According to HSE06, a W_{C} center in 4H-silicon carbide (4H, neutral W_C(h), relaxed off-center, W_i–V_C-like) (remark: from a small supercell, whose images affect the defect strongly) has an interatomic distance between W and the 4th nearest of the silicon atoms neighboring it or its starting position of 2.65 angstrom and a longitudinal spring constant between tungsten and its 4th nearest silicon atom among the neighbors of its relaxed and initial positions of 1.4 eV/Å².